| Crystal | Symmetry | System | Method | Remark | Result |
|---|---|---|---|---|---|
| wurtzite GaN co-doped with Zn (16.7% of cation sites) and Ti (16.7% of cation sites) | - | (0001) epitaxial film, -2% biaxial strain, alloy modeled by one Ga<sub>32</sub>Zn<sub>8</sub>Ti<sub>8</sub>N<sub>48</sub> SQS, polarization reversal of 48 formula units along the lowest path found without constraints | DFT-PBEsol | not checked against measurements | polarisation switching barrier 101.1 meV per formula unit |
| Si-rich a-SiN:H (13% H) containing one added Ga atom | - | q = 0, ensemble mean over amorphous models, lowest-energy site in each | DFT (r2SCAN) | this method missed its lab check; the glass is a bond-switching model | nearest-neighbor distance of Ga 2.44 Å |
| W(110) (clean) | - | band of the in-plane vibration of H bonded to three W (the lower in wavenumber of 2 such; one mode per cell) at the reacting site after the step EtSH → SEt* + H* (EtSH dissociates at a bond to H), 1.1 nm² surface cell | r2SCAN+rVV10 | such values missed their lab check in r2SCAN+rVV10; the product may have lower forms | ω<sub>harm</sub> 756 cm⁻¹; harmonic frequency with H replaced by D 535 cm⁻¹ |
| zinc oxide | - | defect pair of substitutional N on the O site and substitutional Cu on the Zn site, charge -1, spin 1/2, about C3v symmetry, nucleus: Cu with 1 N at 1.87 Å and 3 O at 2.04 Å, part of the defect and with the most spin | hybrid DFT (HSE06) | - | site spin magnetisation (Voronoi-cell integration) 0.697 electrons; s-orbital spin population in the atom's PAW sphere 0.014 electrons; local p-channel spin population (PAW-sphere projection) 0.019 electrons; d-projected spin magnetization within the atom's PAW sphere 0.631 electrons |
| β-Si3N4(0001) with 6.0 NH2 and 6.0 NH per nm² | - | band of the rock of NH2 bonded to Si (mixed with the wag of NH2 bonded to Hf and Si; the higher in wavenumber of 2 such; 2 modes per cell) at the reacting site after the step N-H* + HfBr4 → N-HfBr3* + HBr, 1.5 nm² cell | r2SCAN+rVV10 | such values missed their lab check in r2SCAN+rVV10; the product may have lower forms | harmonic band position averaged over modes with intensities as weights 895 cm⁻¹; harmonic frequency with H replaced by D 699 cm⁻¹ |
| H-passivated diamond(111) surface, with every outermost C atom capped by one H | - | ordered monolayer of the alkyne C20H38 (C-H* + R-C≡CH → C-CH=CHR*, R = octadecyl), 3.65 molecules/nm², 1 per cell | r2SCAN+rVV10 on rev-vdW-DF2 geometries | not checked against measurements | reaction energy per molecule relative to the uncoated surface and gas-phase molecules (negative = favorable) -2.72 eV |
| reaction MoOF<sub>4</sub> + (CH<sub>3</sub>)<sub>3</sub>CNH<sub>2</sub> → MoO((CH<sub>3</sub>)<sub>3</sub>CNH)F<sub>3</sub> + HF in the gas phase | - | - | ωB97M-V//ωB97X-D3(BJ) | this method missed its lab check on transition metals' reaction enthalpies | enthalpy change of the reaction at 298 K 11.8 kJ/mol; Δ<sub>r</sub>G(100 °C, 1 bar) 22.9 kJ/mol; Δ<sub>r</sub>G(200 °C, 1 bar) 26.3 kJ/mol; Δ<sub>r</sub>G(300 °C, 1 bar) 29.5 kJ/mol; Δ<sub>r</sub>G(400 °C, 1 bar) 32.8 kJ/mol |
| H-covered AlN(0001)-2×2 with N adatoms | - | reaction CH3(g) + H* → CH4(g) (abstraction by a radical) at a surface N adatom, 1.00 nm² cell | RPBE//r2SCAN+rVV10 | r2SCAN+rVV10 missed its lab check on barriers; a higher saddle may lie on the way; the barrier may be largely the molecule's release from another site | ΔE‡ measured from the infinitely separated reactants 0.52 eV; reverse activation energy from the adsorbed products 0.24 eV |
| amorphous In-Zn-O with In:Zn = 1:2 | - | O atom (bonded to 1 In and 3 Zn; 2.84 Å from the defect) at interstitial H (charge -1; as H on metal; nearest metals Zn at 1.6 Å, Zn at 1.7 Å, Zn at 3.2 Å, Zn at 3.2 Å and Zn at 3.2 Å) | LAK on r2SCAN geometries | such values missed their lab check; a learned potential made the glass; usually not the lowest form at this charge | ¹⁷O quadrupole coupling constant (C_Q) -2.13 MHz |
| reaction Rh(acac)(cod)* → Rh(cyclo[CH2CH2CHCHCH2CHCHCH])(acac)* + H* on Rh(111) precovered with 5.1 O per nm² | - | 1.57 nm² cell, acac: acetylacetonate, cod: 1,5-cyclooctadiene | rev-vdW-DF2 | this method missed its lab check on clean surfaces' barriers | intrinsic activation energy of the surface step, from the adsorbed reactant 0.93 eV; transition-state destabilization relative to the clean surface, both energies referenced to the gas (positive = less stable) 1.00 eV |
| Al<sub>0.25</sub>Ga<sub>0.75</sub>N(0001)–Al<sub>2</sub>O<sub>3</sub> interface structure | - | O atom (bonded to 3 Al at 1.76 to 2.04 Å; 2.1 Å from the defect's centre; 3.1 Å into the amorphous Al2O3 from the interface at the Ga face (0001) of Al0.25Ga0.75N) at an O vacancy (charge +2; 3.6 Å into the amorphous Al2O3 from the interface at the Ga face (0001) of Al0.25Ga0.75N) in a stack | PBEsol ΔSCF on HSE06 geometries | atoms' shifts narrowly missed their lab check; one small model of the interface; the glass has partly ordered; includes a wider rearrangement of the stack | E<sub>B</sub>(O 1s, with defect) − E<sub>B</sub>(O 1s, same atom without defect) 0.94 eV; initial-state O 1s binding energy shift relative to the same atom in the defect-free structure 1.17 eV; O 1s ΔBE, final-state part (with defect minus without, same atom) -0.23 eV |
| CdMg<sub>3</sub>Te<sub>4</sub> | P-43m | substitutional Bi on the Te site, ordered phase of the alloy | r2SCAN+rVV10 with HSE06 band edges | this method missed its lab check on levels | E<sub>ZPL</sub> (electron capture, initial charge 0) 1.55 eV; reorganization energy for electron capture by the q = 0 defect 0.39 eV; average phonon energy for electron capture in charge state 0 24 meV; Huang–Rhys factor (lower bound) for electron capture in the 0 charge state 16.3; classical barrier for electron capture by multiphonon emission at a center of charge 0 0.85 eV; 300 K emission peak width (FWHM) for capture of a CBM electron by the 0 charge state 0.35 eV |
| w-AlN:Fe with Fe at 8.33% of cation sites | - | zero external stress, random alloy modelled by one Al<sub>44</sub>Fe<sub>4</sub>N<sub>48</sub> SQS | r2SCAN+rVV10 | - | volume per cation site 20.96 Å³; ratio of the c to the a lattice parameter 1.602; average internal parameter u 0.3816; overall spin moment of the cell obtained from a parallel-spin initial guess 20 μ_B |
| Cl interstitial defect in a low-density amorphous InGaZnO<sub>4</sub> network (5.24 g cm⁻³) | - | electron chemical potential at the CBM, ½Cl<sub>2</sub> as the reservoir | hybrid DFT (HSE06) | a learned potential made the glass; not checked against measurements | site-to-site standard deviation of the formation energy in charge state -1 0.22 eV |
| amorphous indium gallium zinc oxide with an atomic ratio of In:Ga:Zn = 1:3:6 | - | O atom (bonded to 2 In and 2 Zn; 2.72 Å from the defect) (the higher in coupling of 2 such) at an O vacancy holding two H (charge 0; as two H on metals; the missing O was bonded to 3 In and 1 Zn; nearest metals Zn at 2.3 Å, In at 2.3 Å, In at 2.4 Å, In at 2.5 Å and In at 3.0 Å) | DFT (r2SCAN) | such values missed their lab check; a learned potential made the glass | ¹⁷O quadrupole coupling constant (C_Q) 3.32 MHz; η<sub>Q</sub> 0.53 |
| o-hafnium oxide | Pca2<sub>1</sub> | defect pair of an O vacancy defect and substitutional Al on the Hf site, charge +2, spin 1/2, on the O site with 4 Hf at a mean 2.18 Å, about C1 symmetry, nucleus: O with 3 Hf at 2.05 to 2.25 Å, 2.62 Å from the atom with the most spin | hybrid DFT (HSE06) | the electron may be partly the host's own | a<sub>iso</sub>(¹⁷O) -15.2 MHz; anisotropic ¹⁷O hyperfine coupling constant b (A∥ = a + 2b) -10.7 MHz; nuclear quadrupole coupling constant of ¹⁷O 1.78 MHz; quadrupolar asymmetry parameter η<sub>Q</sub> 0.56; site spin magnetisation (Voronoi-cell integration) 0.061 electrons; s-orbital spin population in the atom's PAW sphere 0.002 electrons |